First-principles data

DSH run on Ba₃SrNb₂O₉ [P-3m1] finished: theoretical max. energy gap near E_F = 5.731 eV, theoretical electronic gap between occupied and empty levels = 5.731 eV
HSE run on Mo₃Se₄ [R-3], B atom occupying a Se lattice site (B_Se) (3-fold site), sublattice concentration 1/16 (remark: doubtful: the result may have an error that comes from the set-up or the analysis) finished: theoretical max. energy gap near E_F = 0.353 eV; vs experiment: undoped Mo3Se4 (Chevrel phase, R-3): band gap = 0 eV (a metal, no gap)